Computed values

InSbSe3 (Cmc21), atomically thin sheet, 2L; r2SCAN+D3(BJ); conduction band minimum below the vacuum level: 4.78 eV
Al2IrHf (Cmcm); r2SCAN+rVV10; DOS within ~0.4 eV of EF: 0.426 states/eV per atom
Al3In2PAs4 (P1), P_In⁰ (next to 4 As), simulation box of 30 atoms; PBEsol; mean radial shift ⟨Δr⟩ of the defect's first neighbours (negative if inward): -0.088 Å; maximum change in position of a host atom: 0.145 Å
TiNi3Zn2 (P-3m1); BEEF-vdW; DOS within ~0.4 eV of EF: 0.702 states/eV per atom
Al3Co2 (P-3m1); HSE06; computed VBM–CBM gap: 0.00 eV
Si2CN4 (Pc), vanadium-for-silicon substitution, on 1 of 8 sublattice sites; TASK; total spin magnetic moment of the cell: 1 μB; max. atomic spin moment ms: 1.068 μB
MoVSi (P-62m), (10-10) face, 11.5-Å-thick slab; r2SCAN; surface energy per unit area: 2.62 J/m2
tetragonal platinum(II) sulfide, Bi_Pt, on 1 of 16 sublattice sites; GFN1-xTB (tight binding) (remark: doubtful: it relaxed to a cell whose proportions differ from the given one's by over 8%); computed occupied-unoccupied gap: 0.000 eV
MoOBr4 (I4), Cl_O, on 1 of 5 sublattice sites; r2SCAN (remark: doubtful: it includes the strain energy of another functional's geometry); ΔE_sub: 2.00 eV
CuRuYLa (F-43m), (110) face, 4.9-Å-thick slab; vdW-DF3-opt1; DOS within ~0.2 eV of EF: 0.724 states/eV per atom
NbHf2ScO8 (I-4), V_O⁰ (3-fold site), supercell size: 24 atoms, reference: pure elements; r2SCAN+D3(BJ)-ATM; ΔEf: 5.96 eV
CuRhHf4 (P4/mmm); HSEsol; DOS within ~0.4 eV of EF: 0.494 states/eV per atom
MgLa4Ba (P4/mmm); PBEsol; atomic volume: 35.4 Å3/atom
SnPb3Se2Te2 (Cm), (010) face, 8.8-Å-thick slab; LDA (remark: doubtful: it includes the strain energy of another functional's geometry); surface energy per unit area: 0.40 J/m2
InPd2Zr3 (P4/mmm), Pd_In⁰, supercell size: 24 atoms, reference: pure elements; MS-PBEl (remark: doubtful: it includes the strain energy of another functional's geometry); ΔEf: 0.09 eV
ZrSc4Mg (P4/mmm); HSE06 (remark: doubtful: it includes the strain energy of another functional's geometry); E_f: 0.02 eV/atom
RhNiAl2 (Fm-3m), (110) surface, 8.3 Å film; PET-OMat-S (machine-learned potential); surface energy per unit area: 1.45 J/m2
KBS2 (R-3c), (10-11) surface, 10.7 Å film; HSE06; conduction band minimum below the vacuum level: 2.32 eV
Mg2Cd6S3Se5 (Cm); HSE06; computed widest gap in the density of states around EF: 1.952 eV; computed occupied-unoccupied gap: 1.952 eV
KTl (Cmce), neutral O interstitial, 24-atom cell, Tl-rich; HSE06 (remark: doubtful: it includes the strain energy of another functional's geometry); ΔEf: -2.10 eV
AlZnBaSi2 (I-4m2), (100) face, 6.7-Å-thick slab; PBEsol; computed VBM–CBM gap: 0.00 eV
Ga4NP2Sb (P3m1); PBEsol; DOS within ~0.4 eV of EF: 0.133 states/eV per atom
indium niobate (InNbO4) (P2/c), Na_In, on 1 of 4 sublattice sites; r2SCAN; unit-cell parameter a: 4.883 Å; length of lattice vector b: 5.893 Å; unit-cell edge length c: 5.197 Å; average distance from the dopant site to its 6 nearest neighbors: 2.299 Å; volume change per atom: 2.995 %
Pt3RhCa2Si4 (C222); optPBE-vdW; DOS within ~0.4 eV of EF: 0.400 states/eV per atom